First-principles data

formula & space group & method & result \\
\hline
Cr2PdAu6 & C2/m & r2SCAN meta-GGA & principal EFG component V$_{zz}$ at the Cr site -0.38 ×10²¹ V/m² \\
PtNiLa & P$\bar{6}$m2 & r2SCAN meta-GGA & principal EFG component V$_{zz}$ at the Pt site 13.8 ×10²¹ V/m²; quadrupole asymmetry parameter for platinum 0.00 \\
Au$_{3}$Ni$_{2}$Hf$_{3}$ & P$\bar{6}$2m & r2SCAN meta-GGA & principal EFG component V$_{zz}$ at the Au site 29.2 ×10²¹ V/m²; quadrupole asymmetry parameter for gold 0.55; unsigned quadrupole coupling constant (QCC) of Au 386 MHz; frequency of the uppermost Au NQR line 203 MHz \\
VMnCoIr & Pmmm & r2SCAN meta-GGA & principal EFG component V$_{zz}$ at the Mn site -1.08 ×10²¹ V/m² \\
OsLa$_{6}$NaI$_{12}$ & R$\bar{3}$ & r2SCAN+rVV10 & principal EFG component V$_{zz}$ at the La site 1.68 ×10²¹ V/m²; quadrupole asymmetry parameter for lanthanum 0.53 \\
Ga$_{2}$Y$_{2}$Sr & P4/mbm & r2SCAN meta-GGA & principal EFG component V$_{zz}$ at the Sr site 10.2 ×10²¹ V/m²; quadrupole asymmetry parameter for strontium 0.00; unsigned quadrupole coupling constant (QCC) of Sr 75.3 MHz; frequency of the uppermost Sr NQR line 12.5 MHz \\
Au$_{2}$PdBa$_{6}$ & Pnnm & r2SCAN meta-GGA & principal EFG component V$_{zz}$ at the Au site 4.78 ×10²¹ V/m²; quadrupole asymmetry parameter for gold 0.70; unsigned quadrupole coupling constant (QCC) of Au 63.2 MHz; frequency of the uppermost Au NQR line 34.1 MHz \\
AgPtLa$_{3}$ & P$\bar{1}$ & r2SCAN meta-GGA & principal EFG component V$_{zz}$ at the Pt site 16.0 ×10²¹ V/m²; quadrupole asymmetry parameter for platinum 0.15 \\
PtYCaSi$_{3}$ & Imm2 & r2SCAN meta-GGA & principal EFG component V$_{zz}$ at the Pt site 46.4 ×10²¹ V/m²; quadrupole asymmetry parameter for platinum 0.12 \\
Ca4IrGa & C2/c & r2SCAN meta-GGA & principal EFG component V$_{zz}$ at the Ir site -37.9 ×10²¹ V/m²; quadrupole asymmetry parameter for iridium 0.00; unsigned quadrupole coupling constant (QCC) of Ir 748 MHz; frequency of the uppermost Ir NQR line 374 MHz \\
ZnSr$_{5}$Ba$_{2}$ & Pbam & r2SCAN meta-GGA & principal EFG component V$_{zz}$ at the Ba site -3.44 ×10²¹ V/m²; quadrupole asymmetry parameter for barium 0.35; unsigned quadrupole coupling constant (QCC) of Ba 19.6 MHz; frequency of the uppermost Ba NQR line 10.0 MHz; principal EFG component V$_{zz}$ at the Zn site 1.33 ×10²¹ V/m²; quadrupole asymmetry parameter for zinc 0.63 \\
Rh$_{2}$Sc$_{3}$Y$_{4}$ & C2/m & r2SCAN meta-GGA & principal EFG component V$_{zz}$ at the Rh site 6.06 ×10²¹ V/m²; quadrupole asymmetry parameter for rhodium 0.13 \\
RuIrB2 & P-6m2 & r2SCAN meta-GGA & principal EFG component V$_{zz}$ at the Ru site -1.12 ×10²¹ V/m²; unsigned quadrupole coupling constant (QCC) of Ru 12.5 MHz; frequency of the uppermost Ru NQR line 3.75 MHz; principal EFG component V$_{zz}$ at the Ir site -16.1 ×10²¹ V/m²; quadrupole asymmetry parameter for iridium 0.00 \\
AuSr$_{8}$P$_{5}$ & I$\bar{4}$ & r2SCAN+rVV10 & principal EFG component V$_{zz}$ at the Au site -1.71 ×10²¹ V/m²; quadrupole asymmetry parameter for gold 0.00; unsigned quadrupole coupling constant (QCC) of Au 22.6 MHz; frequency of the uppermost Au NQR line 11.3 MHz \\
Y5Ru4Pt & P4/mmm & r2SCAN meta-GGA & principal EFG component V$_{zz}$ at the Pt site -13.3 ×10²¹ V/m²; quadrupole asymmetry parameter for platinum 0.00 \\
Sc3AuC2 & P63/mmc & r2SCAN meta-GGA & principal EFG component V$_{zz}$ at the Au site 17.5 ×10²¹ V/m²; quadrupole asymmetry parameter for gold 0.00; unsigned quadrupole coupling constant (QCC) of Au 231 MHz; frequency of the uppermost Au NQR line 116 MHz \\
AuPd$_{3}$La$_{2}$Ge$_{4}$ & P$\bar{4}$m2 & r2SCAN meta-GGA & principal EFG component V$_{zz}$ at the Au site -4.82 ×10²¹ V/m²; quadrupole asymmetry parameter for gold 0.00 \\
IrRuCo & Cmcm & r2SCAN meta-GGA & principal EFG component V$_{zz}$ at the Ir site 2.58 ×10²¹ V/m²; quadrupole asymmetry parameter for iridium 0.26; unsigned quadrupole coupling constant (QCC) of Ir 51.0 MHz; frequency of the uppermost Ir NQR line 25.8 MHz \\
PtCoW$_{2}$ & I4/mmm & r2SCAN meta-GGA & principal EFG component V$_{zz}$ at the W site 4.38 ×10²¹ V/m²; principal EFG component V$_{zz}$ at the Co site -0.03 ×10²¹ V/m²; principal EFG component V$_{zz}$ at the Pt site -14.4 ×10²¹ V/m²; quadrupole asymmetry parameter for platinum 0.00 \\
Cu$_{3}$PtLa$_{2}$ & Pmm2 & r2SCAN meta-GGA & principal EFG component V$_{zz}$ at the Pt site 25.1 ×10²¹ V/m²; quadrupole asymmetry parameter for platinum 0.34 \\
Sr5AuAs2O & Cmc21 & r2SCAN+rVV10 & principal EFG component V$_{zz}$ at the Au site 26.2 ×10²¹ V/m²; quadrupole asymmetry parameter for gold 0.26; unsigned quadrupole coupling constant (QCC) of Au 346 MHz; frequency of the uppermost Au NQR line 175 MHz \\
ScRhIrSn & I-4m2 & r2SCAN meta-GGA & principal EFG component V$_{zz}$ at the Ir site 8.03 ×10²¹ V/m²; quadrupole asymmetry parameter for iridium 0.00; unsigned quadrupole coupling constant (QCC) of Ir 158 MHz; frequency of the uppermost Ir NQR line 79.2 MHz \\
Zr3NiIr2Ga3 & P-62m & r2SCAN meta-GGA & principal EFG component V$_{zz}$ at the Ir site 43.2 ×10²¹ V/m²; quadrupole asymmetry parameter for iridium 0.00; unsigned quadrupole coupling constant (QCC) of Ir 853 MHz; frequency of the uppermost Ir NQR line 427 MHz \\
Al$_{2}$Ir$_{2}$Mn$_{2}$VTa & P$\bar{4}$m2 & r2SCAN meta-GGA & principal EFG component V$_{zz}$ at the Ir site -0.57 ×10²¹ V/m²; quadrupole asymmetry parameter for iridium 0.70; unsigned quadrupole coupling constant (QCC) of Ir 11.2 MHz; frequency of the uppermost Ir NQR line 6.03 MHz \\